H/Si(111) at a coverage of one H on every top-layer Si atom, etch step (*Si)GeH(OH)2 → *Si(OH) + GeH(OH)(g) (GeH(OH) leaving), supercell cross-section 1.15 nm² / r²SCAN+rVV10 / outward dipole moment of the cell at the TS relative to the unreacted surface: -0.05 e Å / TS Hirshfeld charge (reacting Si atom): 0.07 e / TS Hirshfeld charge (reacting Ge atom): 0.35 e / TS Hirshfeld charge (reacting O atom): -0.24 e / Δμ per cell along the outward normal (final minus initial surface, any gaseous product removed): 0.07 e Å
amorphous MoO3 with 4.1 OH per nm² (a model of molybdenum's native oxide), bis(acetylacetonato)dioxomolybdenum adsorbed, 1.46 nm² cell / transition-state theory on ωB97M-V//r²SCAN+rVV10 (remark: not checked against measurements; one patch of a glass that a learned potential made) / kB T² d ln k_des/dT for molecular desorption at 250 °C: 1.52 eV / decadic logarithm of the molecular desorption rate constant in s⁻¹ at 150 °C: 1.1 / decadic logarithm of the molecular desorption rate constant in s⁻¹ at 250 °C: 4.6 / decadic logarithm of the molecular desorption rate constant in s⁻¹ at 350 °C: 6.9 / decadic logarithm of the molecular desorption rate constant in s⁻¹ at 450 °C: 8.6
hexafluoroacetylacetone (enol) adsorbed on bare NiSi(010), in the setting Pnma, whose b is the shortest axis, adsorbed as the whole molecule, 0.89 per square nanometre / vdW-DF2 (remark: the thin slab distorts; the surface is metastable, as it has a lower form) / shortest O-Si bond length between adsorbate and surface: 1.80 angstrom
H at the coincidence interface of Al(111) with Al2-terminated α-Al2O3(0001), one solute atom per 0.83 nm², matched at 3:1 surface cells, rotated by 30°, Al2O3 strained by 2.8% and 2.8% / RPBE (remark: the same calculation in r2SCAN missed its lab check; an idealized interface, with no sites tried inside the Al2O3; the interface's composition is only metastable; the fracture surfaces are metastable; the conductor would break within itself first) / Rice-Wang change in work of separation per solute atom, solute on the Al2O3 fracture surface (negative if embrittling): -1.04 eV
metal–ferroelectric–metal stack (P4mm BaTiO3 (001) film, TiN (001) electrodes, short-circuited), 16 cation planes thick, ending in TiO2 below and BaO above, rock-salt TiN strained to fit the film, abrupt single-domain model, polarized away from the top interface, at the interface that the polarization points toward / r²SCAN+rVV10 (remark: not checked against measurements; the electrode is strained by up to 6.1%) / out-of-plane separation Δz between the film's outermost cations and the electrode's terminating plane: 2.10 angstrom / buckling of the first electrode layer: 0.24 angstrom / total Bader charge in the interface-side half of the electrode slab: 2.25 e/nm² / Bader atomic charge averaged over the film's outermost O atoms: -1.30 e / maximum height of the film's O atoms above its outermost cation plane: 0.04 angstrom
amorphous In-Ga-Zn oxide (In:Ga:Zn = 2:2:1), 28 Ga atoms, defect-free, quenched sample 7 / HSE06 on r²SCAN geometries (remark: such values missed their lab check; a learned potential made the glass) / all-site mean magnitude of C_Q (eQV_zz/h) for ⁷¹Ga: 16.7 MHz / ⁷¹Ga QCC C_Q (mean magnitude over the 18 atoms with oxygen coordination number 4): 17.9 MHz / ⁷¹Ga QCC C_Q (mean magnitude over the 9 atoms with oxygen coordination number 5): 15.7 MHz
interstitial O in a stack of amorphous HfO2 between TiN(001) electrodes, 1.7 Å from the electrode's outer plane at interface 1, 8.6×10¹³ per cm² / LAK (remark: one site in one model; the defect moves or rebonds away from this site; includes a wider rearrangement of the stack; not checked against measurements) / formation energy with EF at the electrode Fermi level, relative to O2 molecules: -4.24 eV
α-cristobalite SiO2(101) with 4.9 single silanols per nm², surface O atom (bonded to Si, and to Zr of the adsorbate; 0.4 Å below the adsorbate-free surface's top heavy atom) beside the adsorbed product of the step O-H* + Zr(NEtMe)4 → O-Zr(NEtMe)3* + HNEtMe, coverage 0.61 per nm² / r²SCAN ΔSCF on r²SCAN+rVV10 geometries (remark: its lab check passed, but had no case like this; the product may have lower forms) / O 1s core-level binding energy (CLBE, from the surface's pre-adsorption vacuum level, aligned to one measured peak): 536.19 eV / O 1s core-level shift with respect to the substrate line: -1.78 eV / O 1s BE shift from the substrate line (initial-state part only): -1.01 eV / final-state term of ΔEB(O 1s) relative to the substrate peak: -0.77 eV
NH2/NH-terminated a-Si3N4 (4.3 and 4.3 nm⁻², respectively) versus OH-terminated a-SiO2 (4.1 nm⁻²), initial uptake of HfCl4 after the inhibitor trimethoxy(propyl)silane (100 Pa; a full layer wherever it stays), precursor supplied at 10 Pa / transition-state theory on rev-vdW-DF2//r²SCAN+rVV10 (no better than guessing on published processes) (remark: this method missed its lab check on sticking probabilities; first steps on ideal surfaces, not a film's selectivity; one patch of a glass that a learned potential made; the slab has a lower form; this approach missed its lab check on selectivity; uptake on Si3N4 may be too high) / base-10 logarithm of the uptake rate on Si3N4 normalized to that on SiO2 at 150 °C: 0.1 / base-10 logarithm of the uptake rate on Si3N4 normalized to that on SiO2 at 250 °C: 0.4 / base-10 logarithm of the uptake rate on Si3N4 normalized to that on SiO2 at 350 °C: 1.0
previously adsorbate-free (110) face of rutile-structure TiO2 loaded with 1.7 HCl per square nanometer, 1.15 nm^2 surface supercell / r²SCAN+rVV10 (remark: sensitive to the slab's thickness) / initial mean Bader charge of surface Ti later bonded to 1 added Cl: 2.33 e / mean Bader charge of surface Ti bonded to 1 added Cl, after modification: 2.32 e / average initial length of the Ti–O back bonds left unbroken by the modification, for surface Ti atoms that bond to 1 added Cl: 1.911 angstrom / mean Ti–O back-bond length after modification, intact back bonds of surface Ti bonded to 1 added Cl: 1.994 angstrom
4H-silicon carbide, defect pair of a vacant Si site and P substituting for Si, 4H polytype, charge -3, on the Si site with 4 C at 1.88 to 1.89 Å and the Si site with 4 C at 1.89 to 1.90 Å, atom: C with 1 P at 1.69 Å and 2 Si at 1.81 Å, 1.7 Å from the defect / PBEsol ΔSCF on r²SCAN geometries (remark: such values missed their lab check) / C 1s XPS chemical shift vs. the equivalent site in the defect-free crystal: -2.00 eV / ΔEB(C 1s) relative to the perfect-crystal C site average: -2.03 eV
OSiO* dissociation to SiO* + O* on the NiAl(110) surface exposing both Al and Ni / r²SCAN+rVV10//rev-vdW-DF2 (remark: not checked against measurements) / reaction energy with each species adsorbed separately: 0.73 eV
a 2-atom Mo cluster on TiN(111), with a full layer of O in the places of the next N, and H on one O in three, lowest flat-lying form / r²SCAN+rVV10 (remark: an idealized termination) / shortest Mo-Mo bond length in the cluster: 2.05 angstrom / shortest bond length to surface O: 2.06 angstrom / net atomic charge summed over the cluster, Bader method: 0.77 e / net spin magnetisation of the cluster by Hirshfeld partitioning: 0.8 Bohr magnetons / cluster adhesion energy referenced to the unrelaxed gas-phase cluster in its supported shape (positive means bound): 2.06 eV
clean Si(001)-2×1, reaction BH3(g) → BH2* + H* (dissociative adsorption; BH2 goes to the As atom and H to the Si atom) at the two atoms of one dimer (bare Si and bare As), 2.36 nm² cell / HSE06-D3(BJ)//r²SCAN+rVV10 (remark: not checked against measurements; its electronic state is in doubt; the adsorbed state is at another site) / E_ads before reaction (negative = bound): -2.19 eV
Ta2O5 (amorphous), reaction Ta-O + HF → Ta-F + H-O of one molecule with one Ta-O bond, for cleavage of one 2.06 Å bond selected for a low transition-state energy, where the attacked Ta has 5 O neighbors and the departing O has 2 Ta neighbors, with an Ta–O–Ta angle of 139° / PBE0-D3(BJ) on r²SCAN+rVV10 geometries (remark: a learned potential made the glass) / calculated zone-centre energy gap of the cell prior to the molecule's arrival: 5.52 eV / calculated Γ-point band gap of the supercell in the pre-reaction complex: 5.52 eV
P42/nmc-phase Hf0.5Zr0.5O2 whose cation sites are 12.5% La and whose O sites are 3.12% vacant, the vacancies compensating the dopant, +2% biaxial strain relative to the polar phase's (001) plane, lowest-energy orientation for this phase, one Hf14Zr14La4O62 SQS cell / r2SCAN (remark: the same calculation in r2SCAN+rVV10 missed its lab check; the tetragonal cell is distorted, and is tetragonal only on average) / one third of the trace of the static dielectric tensor at fixed strain: 39.4 / zero-frequency out-of-plane permittivity, strain-clamped, with in-plane fourfold axis: 42.5 / smallest principal component of the clamped static dielectric tensor: 28.5 / middle eigenvalue of the static dielectric tensor at fixed strain: 41.9 / largest principal low-frequency dielectric constant, clamped (fixed strain): 48.0
atomic O adsorbed on hydroxylated monoclinic HfO2(-111), with 2.3 terminal OH, 2.3 bridging OH and 2.3 H2O per nm², surface concentration 0.76E14 cm-2 / HSE06-D3//r²SCAN+rVV10 (remark: not checked against measurements) / adsorption energy (negative if bound): -2.28 eV / adsorption energy with respect to 1/2 O2(g): 0.43 eV
V_S near the interface of amorphous SiO2 deposited on monolayer MoS2, 1.5 Å into the monolayer MoS2 from interface 1, total charge 0, reaction: the S vacancy + H2 → 2 H on its cations / HISS + transition-state theory with a kT/h prefactor (remark: one path at one site in one model; a higher saddle may be missing; a lower spin state wasn't relaxed; not checked against measurements) / log10(kf/s⁻¹) with zero-point energy correction at 125 °C: 5.1 / log10(kf/s⁻¹) with zero-point energy correction at 400 °C: 8.6 / log10 of the backward rate constant in s⁻¹, including ZPE correction, at 125 °C: 2.2 / log10 of the backward rate constant in s⁻¹, including ZPE correction, at 400 °C: 6.8
conversion of surface-bound Al(CH3)3 and WF6 into surface-bound Al(CH3)3F and WF5 on W(110) / optB88-vdW//rev-vdW-DF2 (remark: the same calculation in rev-vdW-DF2 missed its lab check; an adsorbed state has a lower form, perhaps behind a barrier; no saddle, as the path falls straight to the products; further bonds break past the saddle; the top lies below the separated reactants or products) / Ea along the proposed path (from separately adsorbed reactants): -0.66 eV
protonation of adsorbed acac by HCOOH* to form Hacac* and HCOO* on Ni(111), Hacac: acetylacetone (enol), acac: acetylacetonate / rev-vdW-DF2 (remark: this method missed its lab check) / transition-state energy relative to the separately adsorbed reactants: 0.03 eV
HF adsorbed on fluorinated bixbyite In2O3(111), with 3.4 bridging F per nm², coverage 0.56 per nm², reacted: split into F (on In) and H (on O), 1 F-H bond opened / rev-vdW-DF2//r²SCAN+rVV10 (remark: not checked against measurements; other products may be lower) / reactive adsorption energy relative to the gas-phase molecule (negative = exothermic): -0.90 eV
zinc blende GaN doped with 20.8% B on the cation sites, unstressed, disorder represented by a single Ga38B10N48 quasirandom cell / r²SCAN+rVV10 / effective coordination number (ECN) of Ga: 4.0 / mean bond length around Ga: 1.929 angstrom / effective coordination number (ECN) of B: 3.8 / mean bond length around B: 1.628 angstrom / effective coordination number (ECN) of N: 3.3 / mean bond length around N: 1.809 angstrom
amorphous InGaZnO4, O vacancy holding two H (charge +1; as two H on metals; the missing O was bonded to 3 In and 1 Zn; nearest metals Zn at 1.7 Å, In at 2.3 Å, In at 2.3 Å, In at 2.5 Å and Zn at 3.0 Å) / LAK on r²SCAN geometries (remark: not checked against measurements; a learned potential made the glass; the structure isn't a minimum in HSE06; this form is never the stable one in HSE06) / root-mean-square width of the entire electron spin resonance spectrum arising from indium, gallium and hydrogen hyperfine interactions: 19.1 mT / root-mean-square width of the entire electron spin resonance spectrum arising from indium, gallium and hydrogen hyperfine interactions (neglecting the nucleus that broadens it most): 15.2 mT / fractional spin participation ratio in a supercell of approximately 170 atoms: 0.051
Cd-substituted GaN (P63mc, Ga-site dopant fraction 1.39%, dopant density 6.1×10²⁰ cm⁻³), periodically repeated neutral dopants, lattice constants fixed at the undoped r2SCAN values, no SOC / r2SCAN (remark: not checked against measurements; its carriers are neither clearly free nor bound; the valence band edge is ill-defined) / doping-induced energy shift of the lowest VBM sublevel, minority spin: -0.137 eV / lowest Ev sublevel spectral weight (minority spin): 33 % / energy shift on doping of the second-lowest component of the split valence band maximum in the minority-spin channel: 0.141 eV / VBM spectral weight in the second lowest of its split levels (minority spin): 63 %
SiO2/Si0.75Ge0.25(110) strained to Si, Si dangling bond (backed by three Si, a centre of the Pb family) near the interface, 1.0 Å deep in Si0.75Ge0.25, measured from interface 1 / HSE06 (remark: one site in one model; this method failed its lab check on Si and SiC) / (0/-1) charge transition level above the VBM of Si0.75Ge0.25: 0.64 eV
amorphous In-Ga-Zn oxide (In:Ga:Zn = 3:2:1), In atom (neighbours O at 2.04, 2.05, 2.12 and 2.34 Å; nearest metal Ga at 3.15 Å; 2.19 Å from the defect) at an O vacancy (charge +1; the missing O was bonded to 2 In and 2 Ga; nearest metals Ga at 1.8 Å, Ga at 1.9 Å, In at 2.2 Å, In at 2.4 Å and Ga at 3.5 Å) / HSE06 on r²SCAN geometries (remark: not checked against measurements; a learned potential made the glass; this method's Ga and In couplings were 30 to 70% too small in two measured radicals; the isotropic part lacks core polarization; this form is never the stable one in HSE06) / a_iso(¹¹⁵In): -30.2 MHz / ¹¹⁵In A-tensor principal value (smallest by absolute value): -23.4 MHz / ¹¹⁵In HFCC (intermediate-magnitude principal component): -33.4 MHz / principal value of A(¹¹⁵In) with the largest magnitude: -33.8 MHz
aqueous conversion of [Ge(C2H3O2)(OH)3(H2O)] (trigonal bipyramidal, singlet, ligand bound by 1 carboxyl O) to [Ge(C2H3O2)(OH)3] (tetrahedral, singlet, ligand bound by 1 carboxyl O), balanced by liquid water; ligand, in any protonation state: acetate / r²SCAN-D4/SMD//B3LYP-D4 with no outer waters (remark: not checked against measurements) / ΔG° at 25 °C: -11.4 kJ mol⁻¹
Ti-site co-substituted SrTiO3 perovskite (1 Mg + 2 Nb, 4-f.u. cell), most stable configuration found, fully relaxed, P1 symmetry, pseudocubic a ≤ b ≤ c, clamped single-domain values at 0 K / LDA (remark: the same calculation in r2SCAN+rVV10 missed its lab check; functionals disagree on how polar it is; the cell is polar, so this may be a frozen ferroelectric's response; omits the quantum motion that keeps real SrTiO3 non-polar) / average static permittivity ⟨εs⟩: 263 / total (electronic + ionic) dielectric constant along a: 226 / εb(0): 218 / static permittivity parallel to the c axis: 344
F-covered Cu(111) at a coverage of 1.5 F atoms/nm², starting from the clean surface, 0.66 nm^2 surface supercell / r²SCAN+rVV10 / initial mean Bader charge of surface Cu later bonded to 1 added F: -0.03 e / mean Bader charge of surface Cu bonded to 1 added F, after modification: 0.19 e / pre-modification average Cu–Cu back-bond distance (bonds that remain unbroken) at surface Cu sites that bind 1 added F: 2.513 angstrom / mean d(Cu–Cu) of intact back bonds, post-modification, surface Cu with 1 added F: 2.541 angstrom
Al-substituted polar orthorhombic Hf0.75Zr0.25O2 with Al on 12.5% of cation sites and 3.12% of the O sites vacant to compensate it, fully relaxed, one Hf21Zr7Al4O62 special quasirandom structure (SQS), single-domain, x_1 along the long axis and x_3 along P, with P referenced to fluorite / PBEsol (remark: not checked against measurements) / 33 component of the piezoelectric stress tensor e: -2.28 C/m² / 31 component of the piezoelectric stress tensor e: -1.97 C/m² / 32 component of the piezoelectric stress tensor e: -1.53 C/m² / 15 component of the piezoelectric stress tensor e: -0.19 C/m² / 24 component of the piezoelectric stress tensor e: 0.60 C/m²
D022 vanadium trialuminide (I4/mmm), (001)-oriented D0_22 single crystal, current direction [100], completely diffuse boundary scattering at the surfaces / r²SCAN + a Boltzmann size-effect model (remark: not checked against measurements; its bulk resistivity comes from a calculation that missed its lab check) / resistivity of a 5 nm wide square wire at 295 K: 293 uOhm cm / resistivity of a 10 nm wide square wire at 295 K: 173 uOhm cm / resistivity of a 20 nm wide square wire at 295 K: 110 uOhm cm
Ru (ruthenium) (P63/mmc), isolated 0.7 nm thick (10-10) slab, 6-layer slab, Ru-terminated on both sides with an as-cut outer interlayer spacing of 0.78 Å, ordered H adlayer on the top surface at 8.7 atoms/nm², transport along [1-210] at 300 K, projected onto atomic spheres / r2SCAN (remark: magnetic here, unlike the bulk, perhaps spuriously; functionals differ widely on its moments) / fraction of the ballistic conductance carried by layer 6 from the top: 19.0 %